Simulation summary

Within PBEsol+DMFT, Pd<sub>2</sub>MgO<sub>3</sub> (C2/m, monoclinic) is found to have a largest lasting moment of a d shell in the paramagnet of 1.378 μB and a largest instantaneous moment of a d shell of 1.595 μB.

Within PBEsol+DMFT, Al<sub>5</sub>CuMn<sub>4</sub> (P4/mmm, tetragonal) is found to have a largest lasting moment of a d shell in the paramagnet of 2.254 μB and a largest instantaneous moment of a d shell of 2.754 μB.

Ti<sub>3</sub>Se<sub>4</sub> (C2/m, monoclinic) (uniaxial [001] strain of +1.5%) was studied in PBEsol+DMFT, where its largest lasting moment of a d shell in the paramagnet equals 0.441 μB, its largest instantaneous moment of a d shell equals 1.597 μB and its mass enhancement of the quasiparticles equals 1.356.

Within PBEsol+DMFT, MnNi<sub>3</sub>Y<sub>2</sub>Ge<sub>4</sub> (P-4m2, tetragonal) (-2.4% (001) biaxial strain, out-of-plane dimension fixed) is found to have a largest lasting moment of a d shell in the paramagnet of 2.632 μB and a largest instantaneous moment of a d shell of 3.049 μB.

RhN<sub>2</sub> (Pnnm, orthorhombic) was studied in PBEsol+DMFT, where its largest lasting moment of a d shell in the paramagnet equals 0.118 μB, its largest instantaneous moment of a d shell equals 1.258 μB and its mass enhancement of the quasiparticles equals 1.101.

Hf2MnIr2NiAl2 (P-4m2) was studied in PBEsol+DMFT, where its largest lasting moment of a d shell in the paramagnet equals 0.633 μB, its largest instantaneous moment of a d shell equals 1.935 μB and its mass enhancement of the quasiparticles equals 1.399.

BiRhSe (P2<sub>1</sub>3, cubic) was studied in PBEsol+DMFT, where its largest lasting moment of a d shell in the paramagnet equals 0.000 μB and its largest instantaneous moment of a d shell equals 1.162 μB.

Within PBEsol+DMFT, Fe9Co2Pt (P4/mmm) is found to have a largest lasting moment of a d shell in the paramagnet of 2.166 μB and a largest instantaneous moment of a d shell of 2.539 μB.

Within PBEsol+DMFT, Ga<sub>4</sub>CoMn<sub>3</sub> (P4/mmm, tetragonal) (+2% (110) biaxial strain, out-of-plane dimension fixed) is found to have a largest lasting moment of a d shell in the paramagnet of 2.809 μB and a largest instantaneous moment of a d shell of 3.148 μB.

TiMnSb<sub>2</sub> (P-3m1, trigonal) (keeping the MnHfSb<sub>2</sub> lattice) was studied in PBEsol+DMFT, where its largest lasting moment of a d shell in the paramagnet equals 3.731 μB and its largest instantaneous moment of a d shell equals 3.846 μB.

Within PBEsol+DMFT, Cu<sub>2</sub>Fe (Fmmm, orthorhombic) (remark: not the ground state) is found to have a largest lasting moment of a d shell in the paramagnet of 2.047 μB and a largest instantaneous moment of a d shell of 2.451 μB.

Within PBEsol+DMFT, Fe2TeSeS2 (Pm) is found to have a largest lasting moment of a d shell in the paramagnet of 0.207 μB, a largest instantaneous moment of a d shell of 1.622 μB and a mass enhancement of the quasiparticles of 1.243.

Within PBEsol+DMFT, Fe<sub>3</sub>As<sub>2</sub>O<sub>8</sub> (P-1, triclinic) (-2% (001) biaxial strain) is found to have a largest lasting moment of a d shell in the paramagnet of 3.866 μB and a largest instantaneous moment of a d shell of 3.884 μB.

Within PBEsol+DMFT, MnNaKH<sub>6</sub> (F-43m, cubic) is found to have a largest lasting moment of a d shell in the paramagnet of 3.253 μB and a largest instantaneous moment of a d shell of 3.410 μB.

Within PBEsol+DMFT, SrNiGe2 (Cmcm) is found to have a largest lasting moment of a d shell in the paramagnet of 0.063 μB, a largest instantaneous moment of a d shell of 0.975 μB and a mass enhancement of the quasiparticles of 1.126.

Within PBEsol+DMFT, CoFeMoGe (F-43m, cubic) is found to have a largest lasting moment of a d shell in the paramagnet of 1.212 μB and a largest instantaneous moment of a d shell of 1.992 μB.

InAl<sub>2</sub>Fe<sub>3</sub>Co<sub>6</sub> (Immm, orthorhombic) was studied in PBEsol+DMFT, where its largest lasting moment of a d shell in the paramagnet equals 2.564 μB and its largest instantaneous moment of a d shell equals 2.771 μB.

Ni3Al3Si (R-3m) was studied in PBEsol+DMFT, where its largest lasting moment of a d shell in the paramagnet equals 0.025 μB, its largest instantaneous moment of a d shell equals 0.928 μB and its mass enhancement of the quasiparticles equals 1.097.

CoPtFe<sub>3</sub>Mn<sub>3</sub> (P4mm, tetragonal) was studied in PBEsol+DMFT, where its largest lasting moment of a d shell in the paramagnet equals 1.280 μB, its largest instantaneous moment of a d shell equals 2.297 μB and its mass enhancement of the quasiparticles equals 2.514.

RuLaCs<sub>2</sub>O<sub>6</sub> (Fm-3m, cubic) was studied in PBEsol+DMFT, where its largest lasting moment of a d shell in the paramagnet equals 0.511 μB, its largest instantaneous moment of a d shell equals 1.762 μB and its mass enhancement of the quasiparticles equals 1.262.

Within PBEsol+DMFT, Pt<sub>3</sub>Co (I4/mmm, tetragonal) is found to have a largest lasting moment of a d shell in the paramagnet of 1.485 μB, a largest instantaneous moment of a d shell of 1.861 μB and a mass enhancement of the quasiparticles of 2.494.

CrV<sub>2</sub>C<sub>6</sub> (P6/mmm, hexagonal) (keeping the V<sub>2</sub>CrB<sub>6</sub> lattice) was studied in PBEsol+DMFT, where its largest lasting moment of a d shell in the paramagnet equals 0.652 μB, its largest instantaneous moment of a d shell equals 1.919 μB and its mass enhancement of the quasiparticles equals 1.478.

Within PBEsol+DMFT, FeLuKCl<sub>6</sub> (P312, trigonal) is found to have a largest lasting moment of a d shell in the paramagnet of 3.877 μB and a largest instantaneous moment of a d shell of 3.894 μB.

Cu<sub>4</sub>AgPt<sub>2</sub>Ru (R-3m, rhombohedral) (+0.5% (11-20) biaxial strain) was studied in PBEsol+DMFT, where its largest lasting moment of a d shell in the paramagnet equals 0.795 μB, its largest instantaneous moment of a d shell equals 1.675 μB and its mass enhancement of the quasiparticles equals 1.407.

TiZnH<sub>6</sub> (R-3m, rhombohedral) was studied in PBEsol+DMFT, where its largest lasting moment of a d shell in the paramagnet equals 0.229 μB, its largest instantaneous moment of a d shell equals 1.610 μB and its mass enhancement of the quasiparticles equals 1.208.

Fe6GaIn (P4/mmm) (on the lattice of Fe6GaAl) was studied in PBEsol+DMFT, where its largest lasting moment of a d shell in the paramagnet equals 1.734 μB and its largest instantaneous moment of a d shell equals 2.281 μB.

Within PBEsol+DMFT, Al<sub>2</sub>CoSr (Cmcm, orthorhombic) is found to have a largest lasting moment of a d shell in the paramagnet of 0.159 μB, a largest instantaneous moment of a d shell of 1.340 μB and a mass enhancement of the quasiparticles of 1.227.

Au<sub>2</sub>RuFeO<sub>8</sub> (I-4, tetragonal) was studied in PBEsol+DMFT, where its largest lasting moment of a d shell in the paramagnet equals 0.955 μB and its largest instantaneous moment of a d shell equals 1.961 μB.

Within PBEsol+DMFT, CaRuPb2O6 (R-3) (+4.5% uniaxial strain along [1-100]) is found to have a largest lasting moment of a d shell in the paramagnet of 1.285 μB and a largest instantaneous moment of a d shell of 2.046 μB.

CoYGeSi (Cmcm, orthorhombic) was studied in PBEsol+DMFT, where its largest lasting moment of a d shell in the paramagnet equals 0.087 μB, its largest instantaneous moment of a d shell equals 1.329 μB and its mass enhancement of the quasiparticles equals 1.161.

Within PBEsol+DMFT, Mo2FePt9 (P4/mmm) is found to have a largest lasting moment of a d shell in the paramagnet of 2.865 μB and a largest instantaneous moment of a d shell of 2.990 μB.

Co5Cu7 (Cmmm) was studied in PBEsol+DMFT, where its largest lasting moment of a d shell in the paramagnet equals 0.987 μB, its largest instantaneous moment of a d shell equals 1.633 μB and its mass enhancement of the quasiparticles equals 2.771.